DFT results

Calculations on the (103) face of WCr2 in I4/mmm, #139 (treated as non-magnetic) with r2SCAN yield a work function Φ of 4.86 eV.
With r2SCAN, we obtain for the (11-20) face of V2Cu3Sb4 in P6_3/mmc, #194 a work function Φ of 4.56 eV.
With r2SCAN, we obtain for the (130) face of koutekite (Cu5As2) a work function Φ of 4.87 eV.
With r²SCAN+rVV10, we obtain for the (310) face of La3GaO in Pm-3m, #221 a work function Φ of 2.85 eV.